- α-alumina, Hf–vacancy complex (Hf(Al)–V(Al)), charge +2, spin 2, about C1 symmetry, nucleus: Al with 6 O at 1.82 to 1.95 Å, 1.95 Å from the atom with the most spin, mean of 2 alike: PBEsol on HSE06 geometries (remark: the ground state is unsure) e²qQ/h of ²⁷Al -2.61 MHz, Voronoi spin population of the atom -0.007 electrons
- wurtzite AlN (P63mc), Ca on Al's site next to Mg on Al's site, charge -1, spin 1/2, about Cs symmetry, nucleus: Al with 4 N at 1.88 to 1.90 Å, 3.22 Å from the atom with the most spin: hybrid DFT (HSE06) e²qQ/h of ²⁷Al 2.27 MHz, η 0.16, Voronoi spin population of the atom -0.002 electrons